Simulation summary

r2SCAN+SOC predicts that a (10-10)-oriented surface of MgLaAu4Zn2 (R-3m) (6.4 Å film) has a vacuum work function of 3.82 eV.